compound & system & theory & remark & lowest-formation-energy charge state at the VBM of orthorhombic Hf$_{0.5}$Zr$_{0.5}$O$_2$ [e] & lowest-energy charge state with the Fermi level at the conduction-band minimum of orthorhombic Hf$_{0.5}$Zr$_{0.5}$O$_2$ [e] \\
\hline
O vacancy with 2 La in place of Hf and Zr beside it near the interface of orthorhombic Hf0.5Zr0.5O2(100) on amorphous SiO2 & located 0.3 Å inside the orthorhombic Hf$_{0.5}$Zr$_{0.5}$O$_2$ layer from interface 1 & r2SCAN & one site in one model; shallow levels aren't counted & 0.00 & -2 \\